Compound & Symmetry & Case & Method & Remark & Result & experiment \\
\hline
Ba₄PbTeSe₄ & I4/m & lattice fixed to that of Sr₄PbTeSe₄ & r2SCAN meta-GGA & without LO-TO splitting & maximum zone-center phonon frequency (no LO-TO splitting) 164 cm-1 & - \\
AlSiS & R3̄m & - & rev-vdW-DF2 & - & a-axis length 3.714 Å; lattice constant c 32.55 Å; ρ_calc 2.232 g cm⁻³; mean NN distance 2.342 Å & - \\
CsKRb₂Na₄Te₄ & I4mm & - & r2SCAN meta-GGA & doubtful & m_h* (harmonic average over directions) 1.122 mₑ & - \\
Sn₅Pb₂Si₃ & R3m & - & r2SCAN meta-GGA & - & mean atomic volume 31 Å³ per atom & - \\
AgCa2GaTe4 & I-42m & - & MACE-MPA-0 (machine-learned potential) & - & G_VRH 5.86 GPa; E_Hill 16.50 GPa; C11 38.79 GPa; C12 26.15 GPa; C13 27.48 GPa; C33 32.85 GPa & - \\
SnTiSSe₃ & P3m1 & - & SCAN & doubtful: the gap is so narrow that the bands may be crossed or inverted & computed energy band gap 0.1 eV & - \\
Pd₃O₈ & R3̄ & - & r2SCAN meta-GGA & doubtful: two programs disagree under PBEsol & ΔH_f -0.2 eV per atom & - \\
Ga₄TeSeS₂ & R3m & - & HSE06+D3(BJ) & - & frequency of the lowest Γ-point optical mode (negative values denote imaginary frequencies) 22.90 cm-1 & - \\
Sc6In3PN2 & C2/m & - & r2SCAN+SOC & - & mean atomic volume 19 Å³ per atom & - \\
Zr3NiO & Cmcm & - & r2SCAN+rVV10 & - & density of electronic states g(E) within roughly 0.4 eV on either side of the Fermi level 0.658 states/eV per atom & - \\
YSc2S3 & P-3m1 & - & PET-OMat-S (machine-learned potential) & - & G_VRH 38.03 GPa; E_Hill 100.8 GPa; C11 144.6 GPa; C12 59.03 GPa; C13 83.97 GPa; C33 121.1 GPa & - \\
In₃GaP₂Sb₂ & Cm & - & MACE-MPA-0 (machine-learned potential) & without LO-TO splitting & maximum zone-center phonon frequency (no LO-TO splitting) 306 cm-1 & - \\
CaMg₃Si₂ & Pn3̄m & - & r2SCAN meta-GGA & doubtful & m_h* (harmonic average over directions) 0.331 mₑ & - \\
Ti₂ZnGe & P4/mmm & - & DFT (PBEsol) & - & Θ_D (elastic) 449.1 K & - \\
BaO & P63/mmc & - & HSE06 hybrid DFT & - & computed minimum direct band gap 3.419 eV & BaO (NaCl type, Fm-3m): smallest direct gap = 3.98 eV (single crystal, 2 K, direct gap at X point) \\
caesium lead iodide (CsPbI₃) & Cmcm & - & SG4 & - & computed minimum direct band gap 2.389 eV & - \\